First-principles data

cubic TiZr3O8 (space group P-43m, #215), 7.5 GPa
functional: r²SCAN
average volume per atom: 10.6 Å3/atom

hexagonal AuW4GeC2 (space group P-6m2, #187)
functional: HSE06
average volume per atom: 13.5 Å3/atom

orthorhombic W5NbTa2 (space group Cmmm, #65)
functional: PBEsol
average volume per atom: 16.3 Å3/atom

WMo2Ru3 (space group P-6m2)
functional: PBEsol
average volume per atom: 14.4 Å3/atom

triclinic Sn4K2SeS7 (space group P1, #1), biaxial ε∥ = +2%, (010) plane
functional: r²SCAN
average volume per atom: 31.3 Å3/atom

tetragonal Ga2Rh4CrAl (space group P4/mmm, #123)
functional: PBEsol
average volume per atom: 13.3 Å3/atom

tetragonal CoVGe2 (space group P4/nmm, #129), biaxial ε∥ = +1%, (001) plane
functional: LDA
average volume per atom: 13.2 Å3/atom

Hf6IrCo (space group I4/mmm)
functional: MACE-MPA-0 (machine-learned potential)
average volume per atom: 19.4 Å3/atom